BaIrGe (No. 198)
functional: r2SCAN+D3(BJ)-ATM
density of electronic states g(E) within roughly 0.4 eV on either side of the Fermi level: 0.580 states/eV per atom